First-principles data

Within r²SCAN, Si: silicon with 1 C, 2 N and 1 H added, and 1 Si removed, in charge state +1, structure 63320a is found to have a net change in energy since the start of -3.01 eV.